Calculated properties

Be on Zn's site in zinc-blende ZnSe in F-43m was studied in DD-RSH-CAM, where its nearest-neighbor Be-Se distance (charge state 0) equals 2.27 Å and its off-center displacement of Be (charge state 0) equals 0.02 Å.